DFT results

Q: What does r2SCAN give for Mg3Pt3Au2B(20-3) (C2/m)?
A: The surface energy per unit area is 1.07 J/m2.

Task: estimate the r2SCAN+rVV10 result for TlBi15O8F32(010) (P1).
Answer: surface energy per unit area 0.51 J/m2

Q: What does r2SCAN give for LiNiAl2(102) (P4/mmm) (no spin)?
A: The surface energy per unit area is 1.27 J/m2.

Q: What does r2SCAN+rVV10 give for Li2MgCl4(110) (Imma)?
A: The surface energy per unit area is 0.35 J/m2.

Task: estimate the r2SCAN result for PdHf7O16(021) (P1) (remark: may be polar).
Answer: surface energy per unit area 1.40 J/m2

Q: What does r2SCAN give for Mg2Ir5AlB2(311) (P4/mbm)?
A: The surface energy per unit area is 2.38 J/m2.

Q: What does r2SCAN give for Na6WN4(110) (P4_2/nmc)?
A: The surface energy per unit area is 0.82 J/m2.

Q: What does r2SCAN give for YHfRe3Os(20-23) (P6_3mc)?
A: The surface energy per unit area is 2.84 J/m2.

Q: What does r2SCAN give for the (11-26) surface of Sr4Ti3GeO12 (R-3m)?
A: The surface energy per unit area is 1.20 J/m2.

Q: What does r2SCAN give for tin(IV) oxide(112) (Pbcn)?
A: The surface energy per unit area is 1.53 J/m2.

Q: What does r2SCAN give for Ac3SnS2(010) (Pmma)?
A: The surface energy per unit area is 0.53 J/m2.

Q: What does r2SCAN give for Rb2PdPt(101) (P2_1/m)?
A: The surface energy per unit area is 0.29 J/m2.

Task: estimate the r2SCAN result for the (100) surface of LBO (LBO).
Answer: surface energy per unit area 0.83 J/m2

Q: What does r2SCAN give for the (021) surface of Ba3GaN3 (Cmcm) (remark: perhaps lowered by a distortion)?
A: The surface energy per unit area is 0.37 J/m2.

Task: estimate the r2SCAN+D4 result for ordered Hf2.5Ti0.5Te2(100) (Cmmm).
Answer: surface energy per unit area 0.16 J/m2

Task: estimate the r2SCAN+U result for the (110) surface of RhTiVO6 (P42nm).
Answer: surface energy per unit area 1.01 J/m2